[HSE06] Zn3SSe2 (I-4m2), +2.4% biaxial strain in the (001) plane: calculated Eg (direct) = 2.516 eV